K₃TaNb₂O₉ (Amm2, orthorhombic), Hᵢ× defect, 30-atom supercell, referenced to the pure elements
functional: r²SCAN
formation enthalpy: 0.8 eV